Crystal, System, Method, Result
reaction CH3CCHC(CH2)O* + O* → CH2CCHC(CH2)O* + OH* on the Mo(110) surface, -, rev-vdW-DF2, "C–H distance in the transition state, breaking bond 1.50 Å; H···O distance in the TS geometry (bond making) 1.17 Å; magnitude of the imaginary vibrational wavenumber at the saddle point, slab kept rigid 1123 cm-1; q_Bader(ads) at the TS -2.59 e; ΔZPE‡ (forward) -0.13 eV"
reaction Ru(chd)(CO)3* + O* → Ru(cyclo[CH2CHCHCHCHCH])(CO)3* + OH* on Ru(0001) precovered with 7.5 O per nm², "1.59 nm² cell, chd: 1,3-cyclohexadiene", rev-vdW-DF2, "C–H distance in the transition state, breaking bond 1.39 Å; H···O distance in the TS geometry (bond making) 1.22 Å; magnitude of the imaginary vibrational wavenumber at the saddle point, slab kept rigid 1414 cm-1; q_Bader(ads) at the TS -1.16 e; ΔZPE‡ (forward) -0.19 eV"
reaction Rh(C2H4)2(Cp)* → Rh(cyclo[CCHCHCHCH])(C2H4)2* + H* on Rh(211) precovered with 15.7 H per nm², A = 1.78 nm², rev-vdW-DF2, "C–H distance in the transition state, breaking bond 1.58 Å; magnitude of the imaginary vibrational wavenumber at the saddle point, slab kept rigid 798 cm-1; q_Bader(ads) at the TS 0.23 e; ΔZPE‡ (forward) -0.18 eV"
the reaction CH3C(O)CHCHCHCH* + O* → CH3C(O)CHCCHCH* + OH* on Ir(111), -, rev-vdW-DF2, "C–H distance in the transition state, breaking bond 1.33 Å; H···O distance in the TS geometry (bond making) 1.28 Å; magnitude of the imaginary vibrational wavenumber at the saddle point, slab kept rigid 1278 cm-1; q_Bader(ads) at the TS -1.07 e; ΔZPE‡ (forward) -0.15 eV"